DFT results

transition-state theory on PBEsol with r2SCAN+rVV10's prefactor run on a single W adatom on Cu(111) with Ga in a quarter of its top layer (remark: not checked against measurements; functionals disagree on its spin; the added element's arrangement is assumed; the prefactor is assumed, and may be tenfold off) finished: per-path rate constant for adatom exchange with a surface atom at 25 °C = 160 s⁻¹, per-path rate constant for adatom exchange with a surface atom at 100 °C = 16000 s⁻¹, per-path rate constant for adatom exchange with a surface atom at 250 °C = 2.8e+06 s⁻¹, per-path rate constant for adatom exchange with a surface atom at 400 °C = 5.1e+07 s⁻¹